At the HSE06 level, nitrogen substituting for oxygen near the interface of amorphous SiO2 on amorphous InGaZnO4 (3.0 Å deep in the a-InGaZnO4 layer measured from interface 1, bonded to 1 Ga, 1 In and 2 Zn) (remark: one site in one model; one charge is only metastable; the glass itself may hold the carrier; includes a wider rearrangement of the stack; not converged with the cell's size; an unsure charge correction; this method missed its lab check) shows a (+5/+4) charge transition level above the a-InGaZnO4 VBM of 3.23 eV, a (+5/+4) charge transition level below the CBM of amorphous InGaZnO4 of -0.61 eV, a (+5/+4) charge transition level above the a-SiO2 VBM of 3.60 eV and a (+5/+4) charge transition level below the CBM of amorphous SiO2 of 3.87 eV. At the r²SCAN level, N on O's site near the interface of amorphous Al2O3 on amorphous InGaZnO4 (1.4 Å into the amorphous Al2O3 from interface 2, at a site bonded to 3 Al) (remark: one site in one model; the same calculation in HSE06 missed its lab check) shows a (0/-1) charge transition level above the a-InGaZnO4 VBM of 1.34 eV.